{"formula": "amorphous Zr2Al2O7 network", "case": "reaction Al-O + H2O → Al-OH + H-O of one molecule with one Al-O bond, at one 2.08 Å bond picked as typical, with the attacked Al bonded to 5 O, and the leaving O to 2 Al and 2 Zr at angles of 91°, 94° and 109° to the bond, before the molecule comes", "xc": "r²SCAN+rVV10", "remark": "a learned potential made the glass", "Bader charge of the attacked Al [e]": 2.49, "Bader charge of the leaving O [e]": -1.51}